Calculated properties

monoclinic VSbO4 (vanadium antimonate) (space group P21/m) by r2SCAN+D4 -> volumetric mass density 4.21 g/cm³ [observed: VSbO4 (P42/mnm): density = 5980 kg/m³]
SrAl2Te4 (space group I422) by r2SCAN+rVV10 -> volumetric mass density 4.69 g/cm³, signed distance to the hull of all other phases (positive above) 13 meV per atom, E_coh per atom 3.76 eV/atom